Computed values

With DFT (LDA), we obtain for NiO [R-3m, rhombohedral] (uniaxial strain ∥ [11-20]: -2.25%) a net spin moment of 0.00 μB per atom.